Simulation summary

- N dangling bond bonded to two Si, close to the interface of Si3N4 on polar GaN faces, 1.8 Å into the amorphous Si3N4 from interface 2, the N face, (000-1), of GaN against Si3N4, total charge 0, reaction: among the atoms of N• + H2, a step that breaks N-H and N-H and forms N-H: LC-ωPBE (remark: one path at one site in one model; a more direct path may be much lower; an end point may not be fully relaxed; more than one step, with one saddle converged; not checked against measurements) ΔETS vs. DB⁰ + H2(g) 0.16 eV
- gas-phase reaction [Sc(NCO)3]2 → 2 Sc(NCO)3: CCSD(T)//PBE0-D3(BJ) (remark: not checked against measurements) dissociation enthalpy at 298 K 242.9 kJ mol⁻¹
- otherwise unpassivated GaN(10-10) surface, reaction Ga(CH3)2* → GaCH3* + CH3* (decomposition of an adsorbed fragment; the group's CH3 moves to a surface Ga atom that is three or more bonds from its site, and its Ga atom bonds to a surface N atom that is two bonds from its site) at two bonded surface atoms (Ga-H and N-Ga(CH3)2), slab model with a 1.32 nm² lateral cell: r²SCAN+rVV10 ZPE correction to the barrier -0.03 eV, change in the calculated reaction energy on including ZPE 0.00 eV
- low-density a-InGaZnO4 (ρ = 4.75 g/cm³), In atom (neighbours O at 2.12, 2.17, 2.21, 2.28 and 2.39 Å; H at 1.95 Å; nearest metal Ga at 3.07 Å; 1.95 Å from the defect) at an O vacancy holding two H (charge +1; as two H on metals; the missing O was bonded to 1 In and 3 Zn; nearest metals Zn at 1.8 Å, In at 2.0 Å, Zn at 2.1 Å, Zn at 3.0 Å and Zn at 3.1 Å): r2SCAN (remark: a learned potential made the glass; the structure isn't a minimum in HSE06; this method's Ga and In couplings were 30 to 70% too small in two measured radicals; the isotropic part lacks core polarization; this form is never the stable one in HSE06) ¹¹⁵In isotropic hyperfine coupling constant 199 MHz, ¹¹⁵In A-tensor principal value (smallest by absolute value) 187 MHz, second-strongest principal hyperfine coupling to the indium-115 nucleus 187 MHz, ¹¹⁵In hyperfine coupling tensor principal component (largest in magnitude) 223 MHz
- Ta at the Σ11 (113)[1-10] symmetric tilt grain boundary in bcc Mo, one solute atom per 0.99 nm²: PBEsol (remark: only its sign in r2SCAN was checked against measurements) Rice-Wang strengthening energy per solute atom (positive = strengthening, negative = embrittling), solute in its most stable site on either fracture surface 0.47 eV
- gaseous Pb(OH)4, name: tetrahydroxolead: ωB97M-V//ωB97X-D3(BJ) cation relaxation energy (E_relaxed − E_neutral geometry) -1.01 eV, anion relaxation energy (E_relaxed − E_neutral geometry) -0.79 eV
- amorphous SiO2 surface bearing 4.1 OH groups per nm², (2,4-dimethylpentadienyl)(ethylcyclopentadienyl)ruthenium adsorbed, 1.45 nm² periodic slab, gas held at 10 Pa: transition-state theory on HSE06-D3(BJ)//r²SCAN+rVV10 (remark: not checked against measurements; one patch of a glass that a learned potential made; the slab has a lower form) base-10 logarithm of the equilibrium fractional coverage of the intact adsorbate at 250 °C, without reactions -2.4
- isolated neutral N–Cr diatomic system, lowest electronic state obtained, classical binary collision, repulsive part of the potential only, energy in the centre-of-mass frame: scalar-relativistic r²SCAN (remark: not checked against measurements) diffusion cross section at 100 eV 1.88 Å², diffusion cross section at 300 eV 1.13 Å², diffusion cross section at 1000 eV 0.535 Å², diffusion cross section at 3000 eV 0.219 Å²
- extra O atom at an interstitial site near the amorphous HfO2/amorphous In3GaZn2O8 interface, 1.8 Å into the amorphous In3GaZn2O8 from interface 1, bonded to 1 Hf + 1 In + 1 O at charge +2, bonded to 2 Hf + 1 Zn at charge -2: TASK (remark: one site in one model; the glass itself may hold the carrier; its depth differs with its charge; the same calculation in HSE06 missed its lab check) (0/-2) charge transition level above the VBM of amorphous In3GaZn2O8 0.45 eV
- reaction 1/2 [IrCl3]2(g) + 5/4 SiH3Cl(g) → IrSi(s) + 1/4 SiHCl3(g) + 7/2 HCl(g): ωB97M(2) with measured sublimation enthalpies and rev-vdW-DF2's formation energy of the solid (remark: the same calculation in ωB97M-V missed its lab check) enthalpy of reaction at 298 K -3.11 eV
- monoclinic hafnium dioxide in P2_1/c, lanthanum at the hafnium position, 0 charge state, S = 1/2, symmetry close to C1: HSE06 total spin-up minus spin-down population of the Hf atoms -0.03 electrons, total spin-up minus spin-down population of the La atoms 0.02 electrons, total spin-up minus spin-down population of the O atoms 1.00 electrons
- CH4 on clean Ge(100)-p(2×2) with buckled dimers, undissociated, 0.78 molecules/nm²: r²SCAN+rVV10 q_ads (Bader, net) -0.01 e, vacuum-level change caused by the adsorbate -0.09 eV
- clean RuAl(110) surface, N atom (bonded to 2 C and Si) of intact adsorbed SiH3(NEt2), adsorbate coverage of 1.00 per nm²: RPBE ΔSCF on r²SCAN+rVV10 geometries (remark: its lab check passed, but had no case like this; at best metastable, as a reacted form is lower) N 1s BE (vs. EF, one-point calibration to experiment) 398.63 eV
- reaction Ni(CH3CH(CH2)NC(CH3)NCH(CH3)CH3)* → Ni* + CH3CH(CH2)NC(CH3)NCH(CH3)CH3* on Al/Ni-terminated NiAl(110): harmonic transition-state theory on optB88-vdW//rev-vdW-DF2 (remark: the same calculation in rev-vdW-DF2 missed its lab check on barriers; the saddle has no imaginary mode on a rigid slab) log10(kf/s⁻¹) at 200 °C 7.9, log10(kf/s⁻¹) at 300 °C 8.7, log10(kf/s⁻¹) at 400 °C 9.2, log10(k_rev/s⁻¹) at 300 °C, per site at unit coverages 10.0
- 4-atom platinum nucleus on the surface of monolayer WSe2, before reaction with the surface: PBEsol (remark: the same calculation in r2SCAN+rVV10 missed its lab check) energy of the heaped or upright form less the flat-lying form -1.46 eV
- Pd on Te's site in free-standing monolayer 2H-MoTe2: dielectric-dependent range-separated hybrid r²SCAN (remark: such values missed their lab check) ε(0/-1) − Ev 1.50 eV, Ec − ε(0/-1) 0.41 eV, absolute (0/-1) transition level (vacuum level = 0) -3.90 eV